Simulation summary

| Formula | Space group | Case | Theory | Remark | Result |
|---|---|---|---|---|---|
| elemental silver | Fm-3m, cubic | B interstitial defect (B(i)), lowest-energy structure on the migration pathway | RPBE | a doubtful electronic state; the same calculation in PBEsol missed its lab check | V_rel 11.8 Å^3 |
| beta-gallia | - | Si–O defect pair (Si(Ga)–O(i)), minimum-energy configuration at every charge state | DD-r2SCAN | not checked against measurements | defect relaxation volume in charge state +1 at E_F = E_VBM 6.6 Å^3; defect relaxation volume in charge state +1 at E_F = E_CBM 13.8 Å^3; formation energy shift per percent of tensile biaxial (001) strain, q = +1, at E_F = E_V 31 meV/%; formation energy change per unit tensile strain under [100] uniaxial stress, q = +1, E_F at the valence band maximum 3 meV/% |
| Rh | Fm-3m | Au on Rh's site next to a vacancy of Rh, in the lowest form on its migration path | RPBE | the same calculation in PBEsol missed its lab check | V_rel -1.0 Å^3 |
| wurtzite gallium(III) nitride | P63mc, hexagonal | Sn–vacancy defect pair (Sn(Ga)–V(Ga)), lowest-energy structure on the migration pathway | HSE06 hybrid DFT | a rival form or path lies close; not checked against measurements | defect relaxation volume in charge state -2 at E_F = E_VBM 9.3 Å^3; defect relaxation volume in charge state -2 at E_F = E_CBM -2.9 Å^3 |
| monoclinic zirconium oxide | - | Ru at the Zr position (Ru(Zr)), minimum-energy configuration at every charge state | HSE06 hybrid DFT | not checked against measurements | defect relaxation volume in charge state +1 at E_F = E_VBM -2.5 Å^3; defect relaxation volume in charge state +1 at E_F = E_CBM -3.1 Å^3 |
| bixbyite indium sesquioxide | - | Au interstitial defect (Au(i)), lowest-energy structure on the migration pathway | HSE06 hybrid DFT | not checked against measurements | defect relaxation volume in charge state +3 at E_F = E_VBM 20.1 Å^3; defect relaxation volume in charge state +3 at E_F = E_CBM 38.0 Å^3 |
| argutite (germanium oxide) | - | Si at the Ge position (Si(Ge)), minimum-energy configuration at every charge state | HSE06 hybrid DFT | not checked against measurements | Ω_rel at q = 0 -4.7 Å^3; slope of the defect formation energy versus biaxial strain in the (001) plane (tensile positive) for charge state 0 69 meV/%; strain coefficient of the formation energy for uniaxial stress along [100], tension positive, charge state q = 0 19 meV/% |
| 4H-carborundum | - | Be at the C position (Be(C)), minimum-energy configuration at every charge state | r2SCAN meta-GGA | not checked against measurements | defect relaxation volume in charge state -1 at E_F = E_VBM 9.9 Å^3; defect relaxation volume in charge state -1 at E_F = E_CBM 9.5 Å^3; formation energy shift per percent of tensile biaxial (001) strain, q = -1, at E_F = E_V -190 meV/%; minimum ∂E_form/∂ε over orientations, uniaxial tension along [100] with lateral relaxation, charge state -1, Fermi level at E_v -89 meV/%; max. dE_f/dε over orientations (uniaxial stress ∥ [100], tensile ε > 0, q = -1, E_F = E_VBM) -49 meV/% |
| germanium-I | - | As–F defect pair (As(Ge)–F(i)), minimum-energy configuration at every charge state | DD-r2SCAN | - | Ω_rel at q = 0 9.3 Å^3; slope of the defect formation energy versus biaxial strain in the (001) plane (tensile positive) for charge state 0 -56 meV/%; dE_f/dε for uniaxial stress ∥ [110] (ε > 0 in tension, q = 0, min. over orientations) -30 meV/%; highest slope of formation energy vs. tensile strain among defect orientations, uniaxial stress along [110], charge 0 -24 meV/% |
| cubic Y2O3 | Ia-3 | Cu on Y's site, in its lowest form at each charge | r2SCAN meta-GGA | not checked against measurements | defect relaxation volume in charge state -2 at E_F = E_VBM 4.9 Å^3; defect relaxation volume in charge state -2 at E_F = E_CBM -3.8 Å^3; lower bound over defect orientations of the formation energy change per unit tensile biaxial strain in the (001) plane, charge -2, Fermi level at VBM -66 meV/%; biaxial strain coefficient of the defect formation energy ((001) plane, tensile positive), highest value over all orientations, charge state -2, Fermi energy at the valence-band edge -21 meV/%; minimum ∂E_form/∂ε over orientations, uniaxial tension along [110] with lateral relaxation, charge state -2, Fermi level at E_v -44 meV/%; max. dE_f/dε over orientations (uniaxial stress ∥ [110], tensile ε > 0, q = -2, E_F = E_VBM) 17 meV/% |
| alpha-titanium | - | S substitutional (S(Ti)) | RPBE | the same calculation in PBEsol missed its lab check | V_rel -7.1 Å^3; slope of the defect formation energy versus biaxial strain in the (001) plane (tensile positive) -7 meV/%; strain derivative of the defect formation energy for uniaxial stress along [100] (tensile strain positive), minimum over defect orientations -74 meV/%; strain sensitivity of the defect formation energy under [100] uniaxial tensile stress, signed maximum over orientations 142 meV/% |
| wurtzite AlN | P63mc | N on Al's site, in its lowest form at each charge | DD-r2SCAN | not checked against measurements | defect relaxation volume in charge state +2 at E_F = E_VBM -10.3 Å^3; defect relaxation volume in charge state +2 at E_F = E_CBM 3.8 Å^3; formation energy shift per percent of tensile biaxial (001) strain, q = +2, at E_F = E_V 412 meV/%; formation energy change per unit tensile strain under [100] uniaxial stress, q = +2, E_F at the valence band maximum 147 meV/% |